Computed values

We ran AM05 on HfFeCoGa (space group F-43m) and found that its near-Fermi-level density of states (DOS, window half-width ≈ 0.2 eV) is 0.211 states/eV per atom and its average band velocity magnitude at EF is 2.402 10⁵ m/s.